BaInGaF6 (barium indium gallium fluoride) (space group P3m1, trigonal) by DFT-r2SCAN => ferroelectric switching barrier (upper bound) 279 meV per atom, upper bound on the polar well depth 84.4 meV per atom, intrinsic coercive field Ec (upper bound) 88.5 MV/cm, energy of the nonpolar reference structure relative to the polar phase 279 meV per atom
BaGe6N8 (space group Imm2, orthorhombic) by DFT-r2SCAN => ferroelectric switching barrier (upper bound) 362 meV per atom, intrinsic coercive field Ec (upper bound) 66.2 MV/cm, energy of the nonpolar reference structure relative to the polar phase 362 meV per atom
AsOF (space group P21, monoclinic) by r2SCAN+rVV10 => ferroelectric switching barrier (upper bound) 351 meV per atom, intrinsic coercive field Ec (upper bound) 88.5 MV/cm, energy of the nonpolar reference structure relative to the polar phase 351 meV per atom
Dy3GaO6 (dysprosium gallium oxide) (space group Cmc21, orthorhombic) by DFT-r2SCAN (remark: 4f levels left out) => ferroelectric switching barrier (upper bound) 223 meV per atom, upper bound on the polar well depth 223 meV per atom, intrinsic coercive field Ec (upper bound) 195 MV/cm, energy of the nonpolar reference structure relative to the polar phase 223 meV per atom
InTaO4 (space group I41md) by DFT-r2SCAN => ferroelectric switching barrier (upper bound) 243 meV per atom, upper bound on the polar well depth 184 meV per atom, intrinsic coercive field Ec (upper bound) 70.4 MV/cm, energy of the nonpolar reference structure relative to the polar phase 184 meV per atom
Pb3TiO5 (lead titanium oxide) (space group P21, monoclinic) by DFT-r2SCAN => ferroelectric switching barrier (upper bound) 64.9 meV per atom, upper bound on the polar well depth 64.9 meV per atom, energy of the nonpolar reference structure relative to the polar phase 64.9 meV per atom
Ge2ON2 (space group Cmc21) by DFT-r2SCAN => ferroelectric switching barrier (upper bound) 277 meV per atom, upper bound on the polar well depth 277 meV per atom, intrinsic coercive field Ec (upper bound) 219 MV/cm, energy of the nonpolar reference structure relative to the polar phase 277 meV per atom
orthorhombic Cu2ZnSiS4 by DFT-r2SCAN => ferroelectric switching barrier (upper bound) 264 meV per atom, upper bound on the polar well depth 264 meV per atom, intrinsic coercive field Ec (upper bound) 57.8 MV/cm, energy of the nonpolar reference structure relative to the polar phase 264 meV per atom
AgHg2BS4 (space group Pmn21, orthorhombic) by DFT-r2SCAN => ferroelectric switching barrier (upper bound) 155 meV per atom, upper bound on the polar well depth 155 meV per atom, intrinsic coercive field Ec (upper bound) 25.5 MV/cm, energy of the nonpolar reference structure relative to the polar phase 155 meV per atom
Sr2Al2SiO7 (space group P21, monoclinic) by DFT-r2SCAN => ferroelectric switching barrier (upper bound) 169 meV per atom, upper bound on the polar well depth 98.4 meV per atom, intrinsic coercive field Ec (upper bound) 691 MV/cm, energy of the nonpolar reference structure relative to the polar phase 98.4 meV per atom
LuYO2(O2) (space group Cm, monoclinic) by DFT-r2SCAN => ferroelectric switching barrier (upper bound) 220 meV per atom, upper bound on the polar well depth 181 meV per atom, energy of the nonpolar reference structure relative to the polar phase 181 meV per atom
CdZnO2 (cadmium zinc oxide) (space group P21, monoclinic) by DFT-r2SCAN => ferroelectric switching barrier (upper bound) 105 meV per atom, upper bound on the polar well depth 0.0 meV per atom, intrinsic coercive field Ec (upper bound) 60.9 MV/cm, energy of the nonpolar reference structure relative to the polar phase 0.0 meV per atom